First-principles data

| Formula | Symmetry | System | Method | Remark | Result |
|---|---|---|---|---|---|
| SiO₂ on a 4H-SiC(11-20) substrate | - | C atom (bonded to 1 C at 1.51 Å and 3 Si at 1.95 to 1.99 Å; 1.6 Å from the defect's centre; 2.4 Å into the 4H-SiC from the interface) at a Si vacancy (charge +2; 3.8 Å into the 4H-SiC from the interface) in a stack | r2SCAN ΔSCF on HSE06 geometries | atoms' shifts narrowly missed their lab check; one small model of the interface; atoms move off their sites | C 1s chemical shift relative to the same atom in the absence of the defect 1.67 eV |
| hydroxylated α-Al₂O₃(0001) surface with 15.3 bridging OH groups per nm² | - | C atom (in a molecule with no bond to the surface; bonded to N and 3 C; one of 2 alike) of intact adsorbed SiH2(NHtBu)2, adsorption density 0.73 nm⁻² | HSE06 ΔSCF on r2SCAN+rVV10 geometries | not checked against measurements | core-level C 1s binding-energy shift (relative to C bonded to N and 3 C in gaseous SiH2(NHtBu)2) -0.77 eV |
| α-cristobalite SiO2(101) with 4.9 single silanols per nm² | - | C atom (in C5H14OSbSiTe; bonded to 3 H and Si; one of 3 alike) of the adsorbed product of the step O-Sb(OEt)2* + Te(SiMe3)2 → O-Sb(OEt)(Te(SiMe3))* + SiMe3(OEt) (earlier: Sb(OEt)3 binds at O-H and loses OEt as EtOH), coverage 0.61 per nm² | PBEsol ΔSCF on r2SCAN+rVV10 geometries | not checked against measurements; the product may have lower forms; less sure, as electrons probably drifted into a level that the hole pulls down | core-level C 1s binding-energy shift (relative to C bonded to 3 H and Si in gaseous Te(SiMe3)2) -0.03 eV |
| clean Ir(111) surface | - | C atom (in C6H5CoO; bonded to H, 2 C and Co; one of 5 alike) of the adsorbed product of the step CoCp(CO)2 → Co(C5H5)(CO)* + CO*, adsorption density 0.98 nm⁻² | PBEsol ΔSCF on r2SCAN+rVV10 geometries | not checked against measurements; the product may have lower forms | core-level C 1s binding-energy shift (relative to C bonded to H, 2 C and Co in gaseous CoCp(CO)2, after adding the adsorbate-free surface's work function) -1.24 eV |
| bare β-Ga2O3(010) | - | C atom (in CH3; bonded to 3 H, and to Ga of the surface) of reacted AlMe2Cl (split into CH3AlCl (on Ga and O) and CH3 (on Ga)), coverage 0.73 per nm² | PBEsol ΔSCF on r2SCAN+rVV10 geometries | not checked against measurements; the surface is metastable, as it has a lower form; other products may be lower | C 1s BE shift from the vapor-phase Me2AlCl value for C with bonds to 3 H and Al -0.79 eV |
| bare β-Si3N4(10-10) | - | C atom (in C6H17HfN3; bonded to 3 H and N; 3.3 Å above the adsorbate-free surface's top heavy atom; one of 2 alike) of reacted Hf(NMe2)4 (split into C6H17HfN3 (on N and Si), H (on N) and C2H6N (on Si)), coverage 0.76 per nm² | r2SCAN ΔSCF on r2SCAN+rVV10 geometries | not checked against measurements; other products may be lower | core-level shift of C 1s, referenced to C bonded to 3 H and N in isolated Hf(NMe2)4, mean of 8 such atoms 0.65 eV; initial-state part of the C 1s shift relative to C bonded to 3 H and N in gaseous Hf(NMe2)4, a mean over 8 such atoms 1.62 eV; relaxation part of the C 1s core-level binding-energy shift relative to C with 3 H and N neighbors in isolated gas-phase tetrakis(dimethylamino)hafnium, averaged over 8 such atoms -0.97 eV |
| hydroxylated m-HfO₂(-111) with terminal and bridging OH coverages of 2.3 and 2.3 nm⁻² | - | C atom (in C7H12HfNO; bonded to H, 2 C and Hf; one of 5 alike) of the adsorbed product of the step O-Hf(C5H5)(NMe2)2* + H2O → O-Hf(C5H5)(NMe2)(OH)* + HNMe2 (earlier: HfCp(NMe2)3 binds at O-H and loses NMe2 as HNMe2), adsorption density 0.76 nm⁻² | PBEsol ΔSCF on r2SCAN+rVV10 geometries | not checked against measurements; the product may have lower forms | shift in carbon 1s binding energy from that of carbon bonded to H, 2 C and Hf in gaseous cyclopentadienyltris(dimethylamido)hafnium -0.05 eV |
| clean Cu₂O(111) surface | - | C atom (bonded to 3 H and C; one of 2 alike) of intact adsorbed iPrOH, adsorption density 0.81 nm⁻² | PBEsol ΔSCF on r2SCAN+rVV10 geometries | not checked against measurements; another termination may be more stable; the surface is metastable, as it has a lower form; includes a rearrangement of the slab | core-level C 1s binding-energy shift relative to C bonded to 3 H and C in gaseous iPrOH, a mean over 2 such atoms -0.45 eV |
| clean W(110) surface | - | C atom (bonded to 2 H and C, and to 3 W of the surface) of intact adsorbed C2H4, adsorption density 0.88 nm⁻² | PBEsol ΔSCF on r2SCAN+rVV10 geometries | not checked against measurements | vacuum-referenced C 1s binding-energy shift (work function of the adsorbate-free surface added) vs. gas-phase C₂H₄ (C bonded to 2 H and C) -1.30 eV |
| clean rutile TiO₂(110) surface | - | C atom (in C5HF6O2; bonded to 3 F and C; one of 2 alike) of reacted hexafluoroacetylacetone (enol) (split into C5HF6O2 (on Ti) and H (on O)), adsorption density 0.87 nm⁻² | HSE06 ΔSCF on r2SCAN+rVV10 geometries | not checked against measurements; other products may be lower | C 1s core-level shift relative to C bonded to 3 F and C in gas-phase Hhfac, averaged over 2 such atoms -1.01 eV |
| H–Ge(100)(2×1) with one Ge–H bond per dimer atom | - | C atom (in C2H5Zn; bonded to 2 H, C and Zn) of the adsorbed product of the step Ge-H* + ZnEt2 → Ge-ZnEt* + C2H6, adsorption density 0.78 nm⁻² | HSE06 ΔSCF on r2SCAN+rVV10 geometries | not checked against measurements; the product may have lower forms | C 1s core-level shift vs. C bonded to 2 H, C and Zn in gas-phase ZnEt2 -1.07 eV |
| clean Cu(111) surface | - | C atom (bonded to 3 H and N; one of 2 alike) of intact adsorbed AlH3(NEtMe2), adsorption density 1.14 nm⁻² | r2SCAN ΔSCF on r2SCAN+rVV10 geometries | not checked against measurements; at best metastable, as a reacted form is lower; the hole is probably overscreened in this small cell; a charge-transfer final state, so the main line may lie higher | core-level C 1s binding-energy shift (relative to C bonded to 3 H and N in gaseous AlH3(NEtMe2), after adding the adsorbate-free surface's work function) 0.01 eV; final-state (screening) part of the C 1s shift (relative to C bonded to 3 H and N in gaseous AlH3(NEtMe2), after adding the adsorbate-free surface's work function) -1.36 eV |
| bare RuAl(110) | - | C atom (bonded to 2 H and 2 C; one of 2 alike) of intact adsorbed BuSH, coverage 1.00 per nm² | r2SCAN ΔSCF on r2SCAN+rVV10 geometries | not checked against measurements; at best metastable, as a reacted form is lower; the hole is probably overscreened in this small cell; a charge-transfer final state, so the main line may lie higher | core-level C 1s binding-energy shift (relative to C bonded to 2 H and 2 C in gaseous BuSH, the higher in binding energy of 2 such, after adding the adsorbate-free surface's work function) -0.49 eV; initial-state part of the C 1s shift (relative to C bonded to 2 H and 2 C in gaseous BuSH, the higher in binding energy of 2 such, after adding the adsorbate-free surface's work function) 1.12 eV; final-state (screening) part of the C 1s shift (relative to C bonded to 2 H and 2 C in gaseous BuSH, the higher in binding energy of 2 such, after adding the adsorbate-free surface's work function) -1.61 eV |
| bare Si(111) reconstructed 2×2 with adatoms and rest atoms | - | C atom (in C2H4O2; bonded to 3 H and C) of reacted acetic acid (inserted into a surface Si-Si bond), adsorption density 0.65 nm⁻² | r2SCAN ΔSCF on r2SCAN+rVV10 geometries | not checked against measurements; the real surface's full reconstruction is left out; other products may be lower | ΔE_B(C 1s) relative to C coordinated by 3 H and one C in AcOH gas -2.59 eV; C 1s chemical shift in the initial-state approximation, referenced to carbon bonded to 3 H and one C in the free AcOH molecule -0.40 eV; ΔBE_final-state(C 1s) vs. C bonded to 3 H and C in AcOH(g) -2.19 eV |
| gaseous N,N'-dimethylacetamidine (HMe-amd) | - | C atom (bonded to 3 H and C), isolated molecule | CCSD(T) with a fixed core hole on r2SCAN+rVV10 geometries | - | C 1s CLS relative to C coordinated to 4 H in an isolated CH₄ molecule 0.13 eV |
| 4H-SiC | P6₃mc | V_Si-Fᵢ pair, 4H polytype, charge -3, on the Si site with 4 C at 1.88 to 1.89 Å, atom: C with 1 F at 1.42 Å and 3 Si at 1.86 to 1.89 Å, 1.4 Å from the defect | PBEsol ΔSCF on r2SCAN geometries | such values missed their lab check | C 1s binding energy shift with respect to the corresponding site in the pristine bulk 0.50 eV; C 1s core-level binding energy shift relative to the average over C sites in the perfect crystal 0.48 eV |